Cu₂₄Al₇Si in No. 44, silicon dissolved at low concentration / r2SCAN meta-GGA / dopant heat of solution ΔH_sol -0.11 eV / dissolution energy per dopant atom at saturation 0.11 eV / impurity relaxation volume Ω_rel -1.8 Å3 / dopant–vacancy binding energy 0.09 eV
Sc₁₅SnGe₃₂ in No. 8, tin dissolved at low concentration / r2SCAN meta-GGA (remark: with the Sn on Ge) / dopant heat of solution ΔH_sol 0.17 eV / dissolution energy per dopant atom at saturation 0.17 eV / impurity relaxation volume Ω_rel 7.5 Å3 / dopant–vacancy binding energy 0.15 eV
Hf₁₅RuSi₁₆ in No. 8, ruthenium dissolved at low concentration / r2SCAN meta-GGA (remark: with the Ru on Si) / dopant heat of solution ΔH_sol 0.27 eV / dissolution energy per dopant atom at saturation 1.54 eV / impurity relaxation volume Ω_rel 6.4 Å3 / dopant–vacancy binding energy -0.34 eV
Co₇Si₁₆Bi in No. 225, bismuth dissolved at low concentration / r2SCAN meta-GGA / dopant heat of solution ΔH_sol 3.19 eV / dissolution energy per dopant atom at saturation 3.19 eV / impurity relaxation volume Ω_rel 14.6 Å3 / dopant–vacancy binding energy 1.13 eV
Hf24FeGe15 in Imm2, dilute Fe solute / r2SCAN meta-GGA (remark: with the Fe on Hf) / dopant heat of solution ΔH_sol 0.91 eV / dissolution energy per dopant atom at saturation 1.05 eV / impurity relaxation volume Ω_rel -7.5 Å3 / dopant–vacancy binding energy 0.43 eV
Ni₇InSi₁₆ in No. 225, indium dissolved at low concentration / r2SCAN meta-GGA (remark: with the In on Si) / dopant heat of solution ΔH_sol 0.68 eV / dissolution energy per dopant atom at saturation 0.68 eV / impurity relaxation volume Ω_rel 8.7 Å3 / dopant–vacancy binding energy 0.14 eV
Ta11RuSi24 in C2, dilute Ru solute / DFT (PBEsol) / dopant heat of solution ΔH_sol -1.06 eV / dissolution energy per dopant atom at saturation 0.77 eV / impurity relaxation volume Ω_rel -4.9 Å3 / dopant–vacancy binding energy 0.24 eV
YNb₁₅B₁₆ in No. 35, yttrium dissolved at low concentration / r2SCAN meta-GGA / dopant heat of solution ΔH_sol 1.39 eV / dissolution energy per dopant atom at saturation 1.65 eV / impurity relaxation volume Ω_rel 7.4 Å3 / dopant–vacancy binding energy 0.18 eV
FeAg₂₄Sn₇ in No. 44, iron dissolved at low concentration / DFT-LDA (remark: with the Fe on Ag) / dopant heat of solution ΔH_sol 1.36 eV / dissolution energy per dopant atom at saturation 1.37 eV / impurity relaxation volume Ω_rel -5.7 Å3 / dopant–vacancy binding energy 0.02 eV
CrPt11Ge24 in P2/m, dilute Cr solute / r2SCAN meta-GGA / dopant heat of solution ΔH_sol 0.62 eV / dissolution energy per dopant atom at saturation 0.64 eV / impurity relaxation volume Ω_rel 1.1 Å3 / dopant–vacancy binding energy 0.37 eV
Zr₁₅PdSi₁₆ in No. 5, palladium dissolved at low concentration / r2SCAN meta-GGA (remark: with the Pd on Si) / dopant heat of solution ΔH_sol -0.62 eV / dissolution energy per dopant atom at saturation 0.55 eV / impurity relaxation volume Ω_rel 6.1 Å3 / dopant–vacancy binding energy -0.49 eV
PdV₄₇N₂₄ in No. 8, palladium dissolved at low concentration / r2SCAN meta-GGA / dopant heat of solution ΔH_sol 2.43 eV / dissolution energy per dopant atom at saturation 2.62 eV / impurity relaxation volume Ω_rel 3.9 Å3 / dopant–vacancy binding energy 1.70 eV
Ti₇AgAl₂₄ in No. 123, silver dissolved at low concentration / r2SCAN meta-GGA / dopant heat of solution ΔH_sol 0.48 eV / dissolution energy per dopant atom at saturation 0.56 eV / impurity relaxation volume Ω_rel 2.8 Å3
CaW₅B₁₈ in No. 156, calcium dissolved at low concentration / r2SCAN meta-GGA (remark: with the Ca on B) / dopant heat of solution ΔH_sol 1.98 eV / dissolution energy per dopant atom at saturation 4.43 eV / impurity relaxation volume Ω_rel 7.8 Å3 / dopant–vacancy binding energy 1.14 eV
Sc₈PtIn₂₃ in No. 123, platinum dissolved at low concentration / r2SCAN meta-GGA / dopant heat of solution ΔH_sol -1.33 eV / dissolution energy per dopant atom at saturation 0.46 eV / impurity relaxation volume Ω_rel -18.1 Å3 / dopant–vacancy binding energy 0.04 eV
NbPd₁₅B₈ in No. 8, niobium dissolved at low concentration / r2SCAN meta-GGA / dopant heat of solution ΔH_sol 0.58 eV / dissolution energy per dopant atom at saturation 2.32 eV / impurity relaxation volume Ω_rel 3.8 Å3 / dopant–vacancy binding energy 0.50 eV